Ag1 Ge1 Rh2 (P4/mmm), P4/mmm order with 67% unlike pairs by r2SCAN -> density of states within about 0.4 eV of the Fermi level 0.665 states/eV per atom, energy relative to the Fm-3m order 78.06 meV/atom
Pb2 Se1 Te1 (P4/mmm) by r2SCAN+rVV10 -> volume 29 Å³ per atom
CSi5 (R32), +1% biaxial strain in the (0001) plane by HSE06 -> theoretical smallest direct gap 1.587 eV, energy relative to the unstrained cell 3.108 meV/atom, mean in-plane stress, positive in tension 3.066 GPa
Ba2ZnB2O6 (R-3m) by r2SCAN -> density 5.524 g/cm³, mean distance to the nearest neighbour 1.702 Å, lattice constant a 5.365 Å, lattice constant c 16.55 Å, mean distance from the Zn site to its 6 nearest neighbours 2.137 Å
CH7N7O4 (Pc), at 1 GPa by EV93 (remark: doubtful) -> hole mass (harmonic mean over directions) 4.920 m_e
Rb3NaS2 (P-4m2) by PBEsol -> volume 34 Å³ per atom
KNa2P (Pmmn) by SCAN+rVV10 -> energy of formation -0.4 eV per atom
Hf1 S2 Se4 Zr2 (P3m1), -1.5% biaxial strain in the (0001) plane by PBEsol0 -> theoretical band gap 1.3 eV